Calculated properties

With r2SCAN with HSE06's shift, we obtain for a-Ge19Se50Te31 (remark: a learned potential made the glass) a n(1550 nm) of 3.077.

Calculations on amorphous Si64Ca28P8 oxide with DFT-r2SCAN (remark: a learned potential made the glass) yield a static dielectric constant of 6.43.

Calculations on a-Si0.68Al0.32O1.455N0.257 with r2SCAN with HSE06's shift (remark: a learned potential made the glass) yield a theoretical Tauc band gap of 5.83 eV and a n(633 nm) of 1.614.

With DFT-r2SCAN, we obtain for amorphous 89.5TiO2-5.3Bi2O3-5.3WO3 (mol%) (remark: a learned potential made the glass) a static dielectric constant of 29.4.

Calculations on a-Ge32Se63S5 with r2SCAN with HSE06's shift (remark: a learned potential made the glass; this method failed a lab check: Tauc gap, between like materials) yield a theoretical Tauc band gap of 1.45 eV.

With DFT-r2SCAN, we obtain for a-Si28C35N37 (mass density 3.314 g cm⁻³) (remark: a learned potential made the glass) a static dielectric constant of 10.6.

Calculations on amorphous Si74B26 oxynitride with 39% N with r2SCAN+rVV10 (remark: a learned potential made the glass) yield a mass density ρm of 2.451 g/cm^3, an E of 115 GPa, a mean cation coordination number of 3.74, an average distance between bonded atoms of 1.624 Å and a per-atom formation energy of -2.03 eV per atom.

With r2SCAN with HSE06's shift, we obtain for a-Si62N18C14O6 (mass density 2.230 g cm⁻³) (remark: a learned potential made the glass; this method failed a lab check: refractive index) a n(633 nm) of 3.010.